Calculated properties

According to r²SCAN+rVV10, an F atom (bonded to Si of the surface) of reacted BF3 (split into BF2 (on O) and F (on Si)) on amorphous SiO2 surface with OH at an areal density of 4.1 nm⁻² (coverage 0.69 per nm²) (remark: one small patch, and a learned potential made the glass; the surface is metastable, as it has a lower form; other products may be lower) has a F(adsorbate)-Si(surface) bond distance of 1.59 Å and a perpendicular height above the outermost heavy atom of the adsorbate-free substrate of -0.6 Å. According to LDA, Mg/O co-doped Al0.75Sc0.25N (4.17% Mg on metal sites, 4.17% O on anion sites) constrained to the flat-layered hexagonal geometry (stress-free, one quasi-random Al34Sc12Mg2N46O2 cell) (remark: not checked against measurements) has an a of 3.379 Å and a c-axis lattice constant of 4.217 Å. According to PBEsol on r²SCAN geometries, amorphous SiO2 with one OH group to six Si, containing one interstitial La atom (Fermi level at mid-gap) (remark: not checked against measurements; the glass is a bond-switching model) has an energetically favored charge state of 1 e. According to RPBE, aluminum at a Σ13 (431)[-111] symmetrical tilt grain boundary in body-centered cubic molybdenum (0.99 solute atoms per nm²) (remark: the same calculation in r2SCAN missed its lab check) has a solute segregation energy from its most stable site in bulk Mo to the most favourable segregation site (negative for exothermic segregation) of -0.11 eV. According to LAK + Boltzmann transport with a constant mean free path, NiP3 (space group No. 204) (r2SCAN structure) (remark: the same calculation in r2SCAN missed its lab check) has a single-band carrier concentration at 295 K from the absolute value of the mean RH of 2.00 ×10²² cm⁻³ and a Hall mobility per nanometre of carrier mean free path (T = 295 K) of 1.43 cm²/Vs. According to r²SCAN+rVV10, hydroxylated m-HfO2(001) [7.6 bridging OH nm⁻², 1.9 OH nm⁻² → F] (1.05 nm² cell) has an E_VBM − E_vac for the upper half of the slab of -7.47 eV and an E_CBM − E_vac for the slab's top half of -2.60 eV. At the rev-vdW-DF2 level, CH2OH* → HCHO* + H* on the Si-terminated tetragonal WSi2(112) surface shows a length of the breaking O-H bond in the transition state of 1.22 Å, an absolute value of the transition-state imaginary frequency, frozen slab of 1351 cm⁻¹, a net adsorbate charge at the transition state from Bader analysis of -1.06 e and a ZPE correction to the forward barrier of -0.17 eV. At the r²SCAN+rVV10 level, tetragonal (P42/nmc) HfO2 with Al on 12.5% of the cation sites and compensating vacancies on 3.12% of the O sites (clamped to the polar phase's (111) plane at +2% biaxial strain, in its own lowest orientation, one quasi-random Hf28Al4O62 cell) (remark: not checked against measurements; the tetragonal cell is distorted, and is tetragonal only on average) shows a calculated Eg (counting any defect levels) of 4.8 eV. At the HSE06 on r²SCAN geometries level, an O atom (bonded to 3 In and 1 Ga; to 2 In and 1 Ga without the defect; 3.35 Å from the defect) at interstitial H (charge -1; as a hydroxyl; nearest metals Zn at 2.3 Å, Ga at 2.5 Å, Zn at 2.8 Å, Ga at 2.9 Å and Ga at 3.2 Å) in non-crystalline InGaZnO4 (remark: such values missed their lab check; a learned potential made the glass; it may ionize in a larger cell; metals trap two of the electrons, and in HSE06 such forms are almost never as stable as charge +1; includes a lasting rearrangement of the glass) shows a ¹⁷O QCC (C_Q) of 4.50 MHz. At the ωB97X-D3(BJ) level, the gas-phase protolysis SiH(CH3)3 + HI → SiHI(CH3)2 + CH4 shows a molar activation entropy from infinitely separated reactants along the singlet reaction path at 1 bar and 298 K of -136.5 J/(mol K) and a ZPE contribution to ΔH‡ relative to the separated reactants on the singlet surface of 9.0 kJ mol⁻¹. According to RPBE ΔSCF on r²SCAN+rVV10 geometries, a C atom (in CH3In; bonded to 3 H and In) of reacted InMe3 (split into CH3In (on Ru) and 2 × CH3 (on Ru)) on (2×2)-O_hcp/Ru(0001) at θ_O = 0.25 (coverage 0.99 per nm²) (remark: its lab check passed, but had no case like this; other products may be lower) has a C 1s core-electron binding energy (CEBE) from EF on a scale anchored to one measured line of 283.84 eV. According to PW6B95-D3(BJ)//ωB97X-D3(BJ), the reactant complex of the gas-phase ligand exchange Co(tmeda)Cl2 + AlH3 → CoH(tmeda)Cl + AlH2Cl (quartet; tmeda: tetramethylethylenediamine) (remark: not checked against measurements) has a ΔH(298 K) relative to separated reactants of -99.3 kJ mol⁻¹.